r2SCAN meta-GGA gives MgGeO2 (space group P4mm) a mean electron mass of 0.59 electron masses.